Computed values

Ga–Pb pair (neutral atoms, isolated), lowest state found, E(AB) − E(A) − E(B) by scalar-relativistic LDA (remark: not checked against measurements) -> interaction potential at an internuclear distance of 0.8 Å 549.7 eV, interaction potential at an internuclear distance of 0.9 Å 338.8 eV, interaction potential at an internuclear distance of 1 Å 210.5 eV
the reaction Cu(hfac)(vtms)* → Cu(vtms)* + hfac* on Al-terminated θ-CuAl2(001) precovered with 5.5 CH3 per nm², 1.83 nm² cell, hfac: hexafluoroacetylacetonate, vtms: vinyltrimethylsilane, SiC5H12 by r2SCAN+rVV10//rev-vdW-DF2 (remark: the same calculation in rev-vdW-DF2 missed its lab check on clean surfaces' barriers; the surface itself rearranges; the layer rearranges into a higher form than its reference, and a lower one may exist) -> apparent activation barrier, referenced to the gas-phase reactant -2.35 eV, transition-state destabilization relative to the clean surface, both energies referenced to the gas (positive = less stable) 0.96 eV
hydroxylated α-Al$_{2}$O$_{3}$(0001) surface with 15.3 bridging OH groups per nm², band of the Al-O stretch of OH bonded to two Al and Hf (mixed with the skeletal bend at Al bonded to six O; the higher in wavenumber of 2 such; one mode per cell) at the reacting site after the step O-H* + O-HfCl3* → (O)2HfCl2* + HCl (earlier: HfCl4 binds at O-H and loses Cl as HCl), 1.4 nm² surface cell by r2SCAN+rVV10 (remark: the product may have lower forms) -> mean internuclear distance r of the bonds taking part in the stretch 1.818 Å, Cartesian interatomic force constant along the bond 10.8 eV/Å²
1L-NbOCl$_{2}$ in the NbOI$_{2}$-type phase, ε$_{biaxial}$ = +4%, optimised from a polar initial guess by GGA-PBEsol (remark: not checked against measurements) -> lattice constant along the metal-oxygen chain axis 4.023 Å, lattice constant along the halogen-bridged axis 6.916 Å, vertical distance between the topmost and bottommost atoms 3.79 Å, metal dimerization (long minus short metal-metal distance across the halogen bridges) 0.888 Å, 2D polarisation P$_{∥}$ parallel to the layer 231 pC/m, effective charge from the dipole moment per metal atom divided by its polar displacement 8.6 e
the reaction CCH2CHC* → CCHCHC* + H* on Rh(211) by rev-vdW-DF2 (remark: not checked against measurements) -> ΔE$_{r}$ (each adsorbed species calculated separately) -0.33 eV
amorphous InGaZnO4 of low density (4.75 g/cm³), O atom (bonded to 2 Ga and 1 Zn at 1.83 to 2.03 Å), defect-free, quenched sample 2 by r2SCAN with semicore states (remark: such values missed their lab check; a learned potential made the glass) -> ¹⁷O quadrupolar coupling constant C_Q 5.41 MHz
Ni at the Cu(111)/TaN(0001) coincidence interface with N-terminated WC-type TaN, one impurity atom per 0.66 nm², near-coincidence match of 4:3 surface cells, in-plane rotation 30°, misfit accommodated by straining TaN -0.6% and -0.6% by GGA-PBEsol (remark: not checked against measurements; an idealized interface, with no sites tried inside the TaN) -> minimum segregation energy over all sites, relative to a substitutional site in bulk Cu (negative if bound) -0.16 eV
molybdenum cluster containing 5 atoms, supported on platinum(111), lowest-energy geometry found, no chemical reaction with the support by r2SCAN+rVV10 (remark: this method missed its lab check; rests on an intact structure that is metastable against reacting with the surface; the program warned about an electronic state) -> per-atom dissociation energy of the supported cluster into isolated adatoms 0.47 eV, energy cost of splitting off one atom as an isolated adatom 0.35 eV, energy per metal atom referenced to the bulk phase of the metal 1.02 eV, average binding energy per atom of the supported cluster, free-atom reference (positive = bound) 4.97 eV, energy to split into supported clusters of 3 and 2 atoms 0.71 eV